BiNi2Y2 in Cmmm, #65, (010) surface plane by PET-MAD, on structures that it relaxed and DFT didn't (remark: on (010), next to Ni and Y) => MLIP energy of adjacent coadsorbed H2O fragments (MLIP-relaxed structures) -2.16 eV